First-principles data

InGaZnO₄ in the amorphous phase, In atom (bonded to 6 O; 3.65 Å from the defect) at an O vacancy (charge 0; the missing O was bonded to 2 In and 1 Ga; nearest metals Ga at 1.7 Å, In at 1.9 Å, In at 2.7 Å, In at 3.5 Å and In at 3.6 Å)
functional: LAK on r2SCAN geometries
remark: such values missed their lab check, which had only other elements; a learned potential made the glass
nuclear quadrupole interaction constant C_Q(¹¹⁵In): 137 MHz